Computed values

- a Ge vacancy near the interface of HfO2/SiO2 on Si0.75Ge0.25(001) strained to Si, 1.7 Å into the Si0.75Ge0.25 from interface 4, the lower (001) face of Si0.75Ge0.25 against SiO2, at a site bonded to 4 Si: HSE06 (remark: one site in one model; the defect moves or rebonds away from this site; this method missed its lab check) isotropic Ge-73 hyperfine coupling of the atom with the most spin (charge state +1) -101.9 MHz
- Ge_Hf point defect close to the interface of amorphous HfO2 on amorphous SiO2, 0.1 Å deep in the a-HfO2 layer measured from interface 2, bonded to 7 O: HSE06 (remark: one site in one model; this method missed its lab check) isotropic Ge-73 hyperfine coupling of the atom with the most spin (charge state -1) -946.6 MHz
- interstitial hydrogen near the interface between SiO2 and Ge(001), 0.4 Å from interface 2 in a-SiO2, bonded to 1 O for q = +1 and to 1 O for q = -1: HSE06 (remark: one site in one model; the H stays a proton, with its electrons on the stack's own atoms; this method missed its lab check) isotropic Ge-73 hyperfine coupling of the atom with the most spin (charge state 0) -199.4 MHz